First-principles data

Compound & System & Theory & Remark & Density of states at the Fermi level in cation plane 7 [per eV per cation] & Density of states at the Fermi level in cation plane 8 [per eV per cation] \\
\hline
Pt(111)/w-Al$_{0.67}$Sc$_{0.33}$N(0001)/Pt(111) capacitor in short circuit & 8 cation planes thick, ordered alloy with zigzag chains of the rarer cation, fcc Pt strained to fit the film, abrupt single-domain model, polarized from bottom to top, with one added N atom in the layer of cation plane 2 from the bottom, one per 55 Å², neutral cell, planes counted from the interface that the polarization points away from & r2SCAN+rVV10 & not checked against measurements & 0.011 & 0.017 \\